formula, space group, system, theory, remark, result
tetragonal Mg₂Sc₂Ag₃Zn, P4̄m2, "Cd-on-Mg substitution, 12.5% Cd", AM05, -, density of states within about 0.4 eV of the Fermi energy 0.580 states/eV per atom
monoclinic NiRhCo₈Pt, Cm, -, DFT (PBEsol), -, density of states within about 0.4 eV of the Fermi energy 1.189 states/eV per atom; spin polarization P close to the Fermi level -48.41 %; largest local spin magnetic moment μ_spin 1.769 μB; mixing enthalpy with respect to C2/m Rh₂Co₈Pt and C2/m Ni₂Co₈Pt -1.374 meV/atom
tetragonal Sr₂MnFeO₆, P4/mmm, "neutral Mn-on-Fe antisite defect, 40-atom cell", HSE06 hybrid DFT, -, density of states within about 0.4 eV of the Fermi energy 0.074 states/eV per atom; spin polarization P close to the Fermi level 49.05 %; total spin magnetic moment of the cell 27 μB; largest local spin magnetic moment μ_spin 3.624 μB
BaNb4O6, P4/mmm, "Pb substituting for Nb (5-fold site), 25% Pb", r2SCAN-L, -, density of states within about 0.4 eV of the Fermi energy 0.153 states/eV per atom
cubic Cu₃Al, Pm3̄n, "Ge-on-Al substitution, 1 in 8", r2SCAN meta-GGA, -, density of states within about 0.4 eV of the Fermi energy 0.240 states/eV per atom
LaZnC, C2/m, "Al substituting for Zn, 1 in 8", r2SCAN meta-GGA, -, density of states within about 0.4 eV of the Fermi energy 0.625 states/eV per atom
tetragonal Ba₂Zn, I4/mmm, "Mg-on-Zn substitution, 1 in 9", rMS-RPBEl, -, density of states within about 0.4 eV of the Fermi energy 0.986 states/eV per atom
trigonal NbW₃MoC₅, P3m1, "neutral missing Mo atom, 40-atom cell", SG4, -, density of states within about 0.4 eV of the Fermi energy 0.312 states/eV per atom
monoclinic WAl₅, C2/c, -, r2SCAN meta-GGA, -, density of states within about 0.4 eV of the Fermi energy 0.250 states/eV per atom
TaNbN2, P3m1, -, r2SCAN+SOC, -, density of states within about 0.4 eV of the Fermi energy 0.183 states/eV per atom
tetragonal Zr₈C₄O, P4̄m2, -, HSE06 hybrid DFT, -, density of states within about 0.4 eV of the Fermi energy 0.365 states/eV per atom
tetragonal BaInP, P4/nmm, "neutral missing In atom, 24-atom cell", r2SCAN meta-GGA, "doubtful: the average over energy may be far from the value at the Fermi level itself, and can even change the other way", density of states within about 0.4 eV of the Fermi energy 0.442 states/eV per atom